DFT results

| crystal | method | energy at the lower step edge relative to the terrace [eV] |
|---|---|---|
| isolated Au adatom at the A-type step (square microfacet) of Ru(0001) | DFT-PBEsol | -0.874 |
| single Ni adatom at a close-packed step of W(110) | RPBE | -0.295 |